DFT results

Q: What does HSE06@PBE give for a sheet of ZrSSe?
A: The ionisation energy is 6.28 eV.

Task: estimate the PW91 result for a 2D slab of PTeAsSe2 (+6% in-plane uniaxial strain perpendicular to the shortest lattice vector, other dimensions fixed) (remark: doubtful: the k-points may have missed a band edge, or a crossing of bands).
Answer: ionisation energy 4.51 eV

Task: estimate the revPBE result for a sheet of WSSe (remark: doubtful).
Answer: ionisation energy 4.97 eV

Q: What does LDA give for a 2D slab of ordered W0.5Mo0.5Se2 (+4.5% equibiaxial in-plane strain)?
A: The ionisation energy is 5.57 eV.

Task: estimate the r2SCAN+rVV10 result for a sheet of GeSe (+1.5% biaxial strain in its plane).
Answer: ionisation energy 5.05 eV

Q: What does LDA give for a sheet of CdPSe3 (+1% biaxial strain in its plane)?
A: The ionisation energy is 5.82 eV.

Task: estimate the LDA result for a sheet of MoWS4.
Answer: ionisation energy 6.09 eV

Task: estimate the HSE06 result for a 2D slab of molybdenum(IV) selenide (MoSe2) (+2% in-plane uniaxial strain perpendicular to the shortest lattice vector, other dimensions fixed).
Answer: ionisation energy 5.75 eV